Simulation summary

r²SCAN run on W₃TiC₄ (No. 25) finished: formation energy = -0.2 eV per atom
PET-OMat-S (machine-learned potential) run on Cd₄MnSe₂Te₃ (No. 44) (remark: not the ground state) finished: formation energy = -0.5 eV per atom
LDA+SOC run on HfCu₂ (No. 139) (remark: doubtful: it includes the strain energy of another functional's geometry) finished: formation energy = -0.1 eV per atom
PET-MAD-S 1.6+D3(BJ) (machine-learned potential) run on Ba₂ZnAsP (No. 46) finished: formation energy = -1.2 eV per atom